Calculated properties

Compound, Symmetry, Case, Functional, Result
ordered InAs0.8Sb0.2, "R3m, No. 160", "+1.5% uniaxial strain along [11-20], other dimensions held", PBEsol, strain energy 1.690 meV atom⁻¹; longitudinal stress in uniaxial tension (+) or compression (−) 1.259 GPa
Ba1 C1 F1, "C2/m, No. 12", -1.2% biaxial strain in the (001) plane, PET-MAD-S 1.6 (machine-learned potential), strain energy 1.710 meV atom⁻¹; average in-plane stress (tensile positive) -1.001 GPa